Computed values

At the r2SCAN level, a neutral Bi vacancy (site 1 of 2) in RbKSn2Bi2 (P3m1) (24-atom cell) (remark: doubtful: the moment doesn't fit the electron count, so bands are partly filled on this k-mesh) shows a net spin magnetisation per cell of 1.111 Bohr magnetons and a maximum local spin moment of 0.149 Bohr magnetons.
At the HSE06 level, the Ta_Zr defect in rhombohedral BaZrO₃ (R3̄c) (site fraction 1/6) (remark: doubtful) shows a net spin magnetisation per cell of 0.500 Bohr magnetons and a maximum local spin moment of 0.146 Bohr magnetons.